Simulation summary

Rb3Al2(PO4)3 in Cmc21; r2SCAN; calculated E_g: 5.2 eV
Cs2AuBr in P4/mmm; HSE06; calculated E_g: 2.7 eV
sodium technetium palladium arsenide (Na₃Tc₂PdAs₃) in Cmme, orthorhombic; r2SCAN; calculated E_g: 0.0 eV
Cu-Al compound Cu₃Al₂ in P-3m1, trigonal; r2SCAN; calculated E_g: 0.0 eV; vs lab value: Cu3Al2 (δ): band gap = 0 eV (metallic, no gap)
silver barium indium telluride (AgBa₂InTe₄) in I-42m, tetragonal; HSE06; calculated E_g: 1.8 eV
strontium thorium bromide (SrThBr₆) in P-31c, trigonal; HSE06; calculated E_g: 5.5 eV
gadolinium ruthenium carbide (GdRu₃C) in Pm-3m, cubic; r2SCAN; calculated E_g: 0.0 eV
NaClF₂ in P3₁21, trigonal; HSE06; calculated E_g: 4.5 eV
BaGe2S5 in P31m; HSEsol; calculated E_g: 2.5 eV
cesium hafnium oxide (Cs₂Hf₅O₁₁) in C2/m, monoclinic; r2SCANh; calculated E_g: 5.0 eV
iron platinum antimonide (FePtSb₄) in P2/m, monoclinic; r2SCAN; calculated E_g: 0.0 eV
Sr₂BC₂N₂(CN) in Cm, monoclinic; HSE06; calculated E_g: 2.2 eV